[r²SCAN] CrB-type NbB (space group Cmcm), +1.6% biaxial strain in the (001) plane, other dimensions held (remark: without LO-TO splitting): ω_max(Γ) = 603 cm^-1
[MS2] CdSn2Se2Te (space group P3m1), -1.5% biaxial strain in the (0001) plane: calculated energy band gap = 0.00 eV
[r²SCAN] InGeTe₂ (space group R3̄m), uniaxial strain ∥ [11̄00]: +1%, transverse dimensions constant: lowest Γ-point phonon frequency excluding acoustic modes (imaginary reported as negative) = 14.53 cm^-1
[r²SCAN] RuIrGeSi (space group Cmmm): average volume per atom = 13.5 Å3/atom
[PBEsol] BaCa₄Cd (space group P4/mmm): lowest Γ-point phonon frequency excluding acoustic modes (imaginary reported as negative) = 37.81 cm^-1
[BEEF-vdW] CsRbSe (space group F4̄3m) (remark: doubtful): mh* (harmonic average over directions) = 2.536 m_e
[AM05] BaCuAl₂ (space group R3̄m): E_f = -0.16 eV/atom
[LDA] CoSF (space group P3m1), on the lattice of IrSF: calculated min. direct gap = 0.940 eV